Relaxed structures from a DFT study of In on Hf's site near the interface of amorphous HfO2 on amorphous InGaZn4O7

They can include metastable forms and reference structures, such as a clean host or a free molecule. Learned potentials proposed many of the starting structures, and made any amorphous part.

A periodic cell (Ga11Hf39In12O157Zn44, charge -1), relaxed in HSE06:
263
Lattice="11 0 0 0 11 0 0 0 26.5684" pbc="T T T"
O 4.376 8.621 0.179
O 10.959 7.11 0.565
O 2.94 6.492 0.668
In 1.448 2.509 0.828
O 6.778 8.957 0.906
O 9.712 9.493 0.873
Zn 0.172 10.77 1.03
Zn 7.336 7.085 1.096
O 6.155 5.536 1.329
Zn 5.911 1.769 1.391
Zn 2.831 8.366 1.448
O 1.301 4.468 1.462
O 5.142 10.966 1.533
O 1.827 9.944 1.61
In 7.985 10.497 1.565
O 10.861 1.575 2.015
Zn 4.41 6.034 1.965
Zn 3.306 0.064 2.176
Zn 10.168 7.922 2.173
O 7.82 1.406 2.318
O 2.614 1.873 2.461
Zn 5.527 9.136 2.469
O 5.416 3.192 2.591
O 8.891 4.106 2.684
Zn 6.912 4.354 2.693
Ga 9.303 2.346 2.76
O 8.433 7.228 2.776
O 4.233 7.804 2.892
Zn 1.479 5.162 3.204
O 3.458 5.412 3.618
O 7.035 9.936 3.566
Zn 0.988 1.842 3.705
In 3.737 3.203 3.713
O 0.115 6.481 3.671
O 10.254 9.151 3.915
O 3.965 10.592 4.036
In 9.043 5.689 4.111
Zn 5.772 0.215 4.375
O 1.732 3.519 4.441
Zn 8.203 8.646 4.393
O 9.964 1.873 4.499
O 7.09 4.875 4.617
Ga 3.631 7.05 4.589
O 2.183 8.333 4.599
Zn 10.137 10.931 4.701
Ga 0.395 7.933 4.771
O 5.012 2.07 5.029
O 1.251 0.29 5.093
Ga 2.714 10.021 5.171
Zn 6.356 3.361 5.471
O 8.275 7.184 5.655
O 5.039 7.374 5.722
Zn 1.038 4.672 5.911
O 10.034 4.949 5.853
Zn 9.558 3.055 6.086
Zn 6.523 6.138 6.079
O 8.897 10.426 6.096
O 2.356 6.077 6.287
O 5.999 10.848 6.379
Ga 1.17 1.339 6.643
O 0.068 7.931 6.572
O 7.758 2.421 6.722
Zn 4.657 1.311 6.755
Zn 5.34 8.981 6.762
Ga 7.677 0.512 6.914
O 0.448 2.982 6.931
O 5.34 4.5 6.871
O 3.278 9.482 6.881
In 9.45 6.561 7.306
Zn 10.172 9.571 7.343
O 2.841 1.111 7.375
Zn 3.701 5.305 7.483
Zn 1.991 7.658 7.548
O 0.107 0.293 7.722
O 7.606 5.54 7.963
In 6.551 3.67 8.407
O 6.322 8.347 8.37
O 5.218 2.022 8.5
Ga 2.661 10.451 8.46
O 7.707 0.263 8.721
Zn 0.645 3.881 8.725
O 10.644 5.545 8.716
O 9.367 8.386 8.716
O 1.46 9.079 8.845
O 2.608 4.149 8.881
O 3.491 6.897 8.861
Zn 3.312 2.36 9.217
Ga 0.265 0.918 9.458
Zn 4.626 8.351 9.512
Zn 5.764 0.511 9.555
In 6.719 6.46 9.6
O 4.206 10.254 9.56
O 2.07 0.774 9.805
In 7.683 9.336 9.789
O 10.784 2.592 9.889
O 5.337 4.896 9.992
In 10.885 8.916 10.242
Zn 8.247 1.376 10.377
O 7.352 3.141 10.359
In 3.298 5.491 10.441
Ga 10.253 5.907 10.444
O 10.132 10.853 10.365
O 8.412 6.126 10.85
O 6.075 7.973 10.881
O 0.509 7.12 11.022
O 4.014 2.139 11.069
O 6.918 10.984 11.053
Zn 5.564 3.35 11.353
In 3.374 0.039 11.505
O 8.91 8.86 11.46
Zn 8.397 4.29 11.62
O 10.406 4.575 11.723
Zn 10.799 2.654 11.863
O 1.634 9.884 11.896
O 3.706 6.944 12.013
Zn 2.084 8.03 12.041
O 2.272 4.62 12.072
O 9.081 1.636 12.182
Zn 9.376 10.638 12.196
Zn 2.718 2.685 12.514
Zn 8.227 7.394 12.53
O 4.719 9.773 12.486
Ga 5.136 7.986 12.609
Zn 6.354 10.778 12.908
Zn 0.534 5.612 13.007
O 5.131 4.075 13.104
O 0.961 1.895 13.24
O 3.69 0.96 13.467
O 8.14 4.113 13.523
Zn 3.508 5.185 13.547
O 6.482 7.024 13.468
O 6.467 1.655 13.599
Zn 1.035 10.877 13.577
Ga 8.196 2.282 13.723
O 1.381 7.304 13.66
O 9.521 6.713 13.824
O 10.217 10.01 13.799
Zn 6.459 5.042 14.093
Zn 10.707 8.176 14.3
O 7.159 9.602 14.254
O 3.024 3.254 14.451
Hf 4.833 2.284 14.651
O 0.018 4.54 14.654
O 4.471 8.371 14.667
Zn 4.039 10.366 14.682
O 9.129 1.371 14.958
O 2.066 10.002 15.002
Hf 1.14 3.035 15.156
O 3.127 5.932 15.3
Hf 8.749 10.306 15.336
Hf 9.29 5.419 15.412
Hf 2.491 7.851 15.358
Hf 6.485 7.852 15.533
O 7.288 5.907 15.682
O 5.305 3.872 15.9
O 4.896 0.766 15.993
O 0.581 7.729 16.075
O 8.476 8.321 16.084
O 8.399 3.763 16.17
O 0.163 1.925 16.403
O 10.342 9.986 16.5
O 7.727 0.385 16.698
O 2.029 3.686 16.871
O 5.24 6.604 16.903
Hf 9.078 2.028 17.035
Hf 3.622 4.926 17.022
O 5.905 9.117 17.003
In 1.365 10.349 17.063
O 9.777 6.079 17.231
O 2.874 8.702 17.18
Hf 6.751 4.501 17.399
Hf 10.114 8.101 17.439
Hf 5.944 0.094 17.693
O 2.133 0.918 18.021
O 7.397 2.711 18.225
O 10.251 3.589 18.205
Hf 4.477 7.97 18.176
Hf 0.953 2.41 18.433
O 4.955 4.181 18.422
O 3.076 6.248 18.428
O 10.095 1.006 18.473
O 7.628 5.698 18.749
O 0.245 9.392 18.705
O 8.726 8.621 18.917
O 4.694 9.926 18.905
O 7.387 0.122 19.164
O 5.14 1.508 19.215
Hf 9.531 5.129 19.249
O 2.279 3.784 19.403
O 0.355 6.869 19.415
Hf 9.322 10.579 19.618
O 5.635 7.456 19.837
Hf 4.178 3.225 20.059
Hf 1.855 5.665 20.149
Hf 7.195 1.952 20.265
Hf 7.645 7.726 20.34
O 8.593 3.62 20.428
Hf 1.037 8.743 20.416
O 0.594 1.987 20.506
O 2.366 10.317 20.518
Hf 4.341 10.967 20.534
O 2.725 7.58 20.727
O 10.894 4.691 20.804
O 8.922 1.09 20.914
O 8.942 6.413 20.967
O 5.894 3.382 21.105
O 10.851 10.317 21.1
O 3.331 1.659 21.15
O 3.642 5.051 21.217
O 8.339 9.479 21.334
O 6.106 0.534 21.477
Hf 9.988 2.707 21.556
Hf 4.676 7.345 21.67
Hf 1.557 0.724 21.78
O 4.683 9.432 21.866
O 10.935 7.952 22.105
O 6.669 7.994 22.202
O 1.414 5.91 22.345
Hf 10.214 5.864 22.477
O 7.855 2.504 22.747
O 5.772 5.87 22.676
Hf 6.521 10.058 22.75
Hf 9.847 9.843 22.869
O 10.849 1.147 22.956
O 1.778 3.277 22.986
Hf 6.554 4.034 22.956
O 1.649 9.688 22.979
O 10.309 3.897 23.217
Hf 3.003 4.696 23.157
O 3.583 7.248 23.382
O 8.289 5.467 23.456
Hf 1.551 7.693 23.455
O 4.645 3.466 23.641
O 8.248 10.845 23.605
O 2.368 0.986 23.745
O 8.827 8.238 23.813
Hf 7.095 7.054 24.097
O 5.709 0.556 24.254
Hf 0.545 2.475 24.462
O 10.987 6.701 24.511
O 6.001 8.859 24.537
Hf 7.766 1.507 24.663
O 10.786 9.645 24.736
Hf 4.041 1.87 24.842
Zn 9.136 4.118 24.902
O 2.494 5.664 24.891
Hf 1.83 10.429 24.942
O 7.177 3.572 24.993
O 9.546 2.077 25.134
O 5.591 6.119 25.285
O 2.165 8.421 25.269
Hf 3.916 7.18 25.485
O 2.391 2.884 25.59
Hf 9.853 8.07 25.643
O 3.639 0.011 25.753
O 10.992 4.091 25.752
O 8.198 6.969 25.92
O 0.827 0.857 26.042
Hf 5.537 10.179 26.072
O 7.24 0.407 26.35
Zn 5.888 4.389 26.257
O 5.083 2.591 26.372
Hf 1.093 5.638 26.392

A periodic cell (Ga11Hf39In12O157Zn44, charge -1), relaxed in HSE06:
263
Lattice="11 0 0 0 11 0 0 0 26.5684" pbc="T T T"
O 4.386 8.631 0.148
O 10.95 7.123 0.535
O 2.944 6.503 0.67
In 1.459 2.512 0.848
O 6.779 8.966 0.901
O 9.723 9.503 0.855
Zn 0.179 10.778 1.046
Zn 7.348 7.097 1.097
O 6.169 5.542 1.318
Zn 5.904 1.79 1.409
O 1.293 4.478 1.465
Zn 2.859 8.38 1.451
O 5.158 10.981 1.504
O 1.856 9.964 1.571
In 7.992 10.505 1.552
O 10.869 1.583 2.02
Zn 4.423 6.038 1.968
Zn 3.327 0.079 2.175
Zn 10.169 7.92 2.166
O 7.827 1.425 2.276
O 2.623 1.88 2.478
Zn 5.544 9.157 2.478
O 5.401 3.219 2.586
O 8.891 4.112 2.699
Zn 6.91 4.366 2.709
Ga 9.305 2.353 2.769
O 8.437 7.236 2.778
O 4.249 7.817 2.884
Zn 1.484 5.175 3.21
O 3.465 5.431 3.622
O 7.059 9.955 3.561
Zn 0.991 1.85 3.724
In 3.743 3.216 3.738
O 0.12 6.501 3.658
O 10.267 9.168 3.912
O 3.992 10.59 4.02
In 9.04 5.702 4.128
Zn 5.793 0.221 4.395
O 1.734 3.538 4.44
Zn 8.221 8.672 4.426
O 9.968 1.871 4.504
O 7.085 4.875 4.632
Ga 3.648 7.066 4.595
O 2.198 8.346 4.616
Zn 10.147 10.933 4.741
Ga 0.405 7.946 4.769
O 5.02 2.08 5.043
O 1.281 0.305 5.106
Ga 2.746 10.036 5.179
Zn 6.37 3.364 5.519
O 8.274 7.188 5.668
O 5.057 7.391 5.72
Zn 1.044 4.688 5.926
O 10.039 4.957 5.857
Zn 9.57 3.06 6.104
Zn 6.524 6.139 6.103
O 8.907 10.401 6.123
O 2.371 6.078 6.312
O 6.027 10.853 6.377
O 0.063 7.916 6.564
Ga 1.185 1.353 6.66
O 7.779 2.417 6.739
Zn 4.679 1.3 6.772
Zn 5.37 8.988 6.783
O 0.469 3 6.93
O 5.352 4.513 6.91
O 3.337 9.534 6.884
Ga 7.699 0.504 6.955
In 9.454 6.569 7.33
O 2.853 1.141 7.408
Zn 10.214 9.559 7.389
Zn 3.703 5.3 7.531
Zn 1.974 7.633 7.569
O 0.076 0.328 7.707
O 7.617 5.537 7.993
O 6.349 8.354 8.39
O 5.247 2.021 8.498
In 6.568 3.668 8.451
Ga 2.673 10.463 8.469
Zn 0.644 3.881 8.739
O 10.662 5.554 8.725
O 7.692 0.261 8.757
O 9.404 8.387 8.767
O 1.422 9.116 8.757
O 2.606 4.161 8.923
O 3.488 6.909 8.89
Zn 3.32 2.365 9.214
Ga 0.233 0.914 9.452
Zn 4.642 8.363 9.514
Zn 5.734 0.548 9.645
In 6.737 6.468 9.629
O 4.182 10.254 9.61
O 2.036 0.772 9.823
O 10.701 2.586 9.84
In 7.736 9.352 9.825
O 5.345 4.909 10.048
In 10.984 8.95 10.311
O 7.36 3.114 10.411
O 10.08 10.876 10.381
Zn 8.277 1.35 10.452
In 3.286 5.533 10.497
Ga 10.29 5.915 10.463
O 8.438 6.102 10.867
O 6.061 7.978 10.891
O 4.077 2.089 11.017
O 0.547 7.104 11.039
O 6.924 10.982 11.093
Zn 5.552 3.354 11.384
O 8.963 8.864 11.526
In 3.279 10.962 11.544
Zn 8.431 4.249 11.639
O 10.423 4.534 11.704
Zn 10.782 2.609 11.807
O 1.512 9.777 11.78
O 2.306 4.582 12.096
O 3.677 6.94 12.111
O 9.091 1.595 12.328
Zn 2.009 7.985 12.273
Zn 9.456 10.618 12.277
Zn 2.758 2.661 12.425
Zn 8.321 7.346 12.525
O 4.731 9.757 12.55
Ga 5.153 7.953 12.624
Zn 6.367 10.834 12.932
O 1.024 1.796 13.014
Zn 0.47 5.429 13.119
O 5.116 4.034 13.187
O 3.772 0.997 13.395
O 6.583 7.031 13.41
O 8.178 4.097 13.559
Zn 3.429 5.117 13.667
O 6.548 1.667 13.762
O 9.577 6.569 13.834
O 1.285 7.069 13.823
Zn 1.022 10.839 13.793
Ga 8.293 2.282 13.912
Zn 6.497 5.087 13.968
O 10.163 10.017 13.98
Zn 10.624 8.123 14.349
O 7.081 9.665 14.342
O 2.922 3.19 14.444
O 2.356 9.561 14.374
Zn 4.15 10.273 14.542
Hf 4.804 2.261 14.675
O 10.904 4.192 14.664
O 4.588 8.155 14.699
Hf 1.119 2.621 15.041
O 9.389 1.545 15.214
Hf 2.544 7.828 15.347
Hf 9.292 5.248 15.382
Hf 8.655 10.402 15.424
O 3.082 5.838 15.457
Hf 6.537 7.845 15.501
O 1.091 0.737 15.635
O 7.285 5.881 15.61
O 8.599 8.286 15.882
O 4.677 0.67 15.982
O 5.081 3.791 16.044
O 0.601 8.351 16.111
O 8.198 3.743 16.233
O 7.363 0.707 16.366
O 1.795 3.4 16.81
O 5.431 6.592 17.004
O 6.006 9.134 17.005
Hf 3.376 4.696 17.116
O 9.863 6.124 17.11
O 3.015 8.824 17.086
In 1.573 10.4 17.14
O 9.508 10.192 17.162
Hf 8.725 2.053 17.261
Hf 6.607 4.717 17.373
Hf 10.057 8.146 17.411
Hf 5.831 0.121 17.596
O 10.231 3.625 18.045
Hf 4.527 7.932 18.156
O 2.155 0.975 18.279
O 3.028 6.307 18.335
O 10.263 1.196 18.355
O 7.266 2.937 18.357
O 4.882 4.291 18.49
Hf 0.936 2.432 18.572
O 0.337 9.463 18.616
O 7.684 5.824 18.737
O 7.573 0.395 18.832
O 4.736 9.903 18.909
O 8.821 8.559 19
O 5.131 1.51 19.189
O 2.347 3.898 19.227
Hf 9.551 5.129 19.195
O 0.368 6.929 19.383
Hf 9.409 10.608 19.382
O 5.627 7.443 19.837
Hf 4.196 3.243 20.074
Hf 1.867 5.725 20.122
Hf 7.213 1.989 20.283
Hf 7.659 7.671 20.33
O 8.647 3.658 20.402
Hf 1.037 8.764 20.364
O 2.392 10.306 20.525
Hf 4.344 10.978 20.504
O 0.65 2.065 20.581
O 10.956 4.713 20.722
O 2.739 7.6 20.695
O 8.986 1.107 20.767
O 8.969 6.386 20.972
O 10.857 10.341 21.007
O 5.899 3.408 21.103
O 3.346 1.668 21.172
O 3.608 5.033 21.198
O 8.311 9.515 21.277
O 6.174 0.492 21.36
Hf 9.978 2.701 21.566
Hf 4.68 7.386 21.671
Hf 1.582 0.706 21.799
O 4.701 9.455 21.862
O 10.941 7.995 22.068
O 6.685 7.985 22.181
O 1.412 5.949 22.328
Hf 10.241 5.87 22.46
O 7.86 2.508 22.658
O 5.752 5.878 22.655
Hf 6.575 10.045 22.69
Hf 9.842 9.866 22.781
O 10.848 1.139 22.936
O 1.785 3.32 23.029
Hf 6.563 4.064 22.956
O 1.677 9.729 22.966
O 10.312 3.921 23.185
Hf 3.013 4.734 23.157
O 3.564 7.248 23.369
Hf 1.533 7.734 23.44
O 8.282 5.476 23.453
O 8.266 10.879 23.549
O 4.648 3.493 23.637
O 2.349 1.017 23.755
O 8.817 8.27 23.78
Hf 7.105 7.074 24.095
O 5.726 0.598 24.208
Hf 0.559 2.474 24.468
O 10.974 6.722 24.471
O 6.027 8.884 24.501
Hf 7.759 1.502 24.64
O 10.799 9.645 24.671
Hf 4.055 1.891 24.836
Zn 9.148 4.129 24.882
O 2.489 5.667 24.902
Hf 1.833 10.444 24.948
O 7.182 3.567 24.953
O 9.545 2.097 25.089
O 5.59 6.129 25.269
O 2.162 8.432 25.257
Hf 3.904 7.18 25.48
O 2.402 2.875 25.618
Hf 9.856 8.102 25.611
O 3.66 0.02 25.72
O 10.997 4.102 25.732
O 8.198 7.003 25.905
O 0.817 0.862 26.038
Hf 5.552 10.185 26.046
Zn 5.904 4.4 26.246
O 7.277 0.382 26.3
O 5.115 2.597 26.359
Hf 1.09 5.644 26.4
